{"compound": "(010)-oriented GdZn3 surface", "space_group": "#62", "method": "DFT-r2SCAN", "surface energy per unit area [J m⁻²]": 1.18}
{"compound": "MnCoGa", "space_group": "#156", "method": "DFT-r2SCAN", "average vacancy-set energy [eV]": 0.48}
{"compound": "alpha-SrUO4", "method": "DFT-r2SCAN", "cell volume per atom [Å^3/atom]": 13.7}
{"compound": "(0001)-oriented κ-Hf9W4B surface", "method": "DFT-r2SCAN", "work function [eV]": 3.46}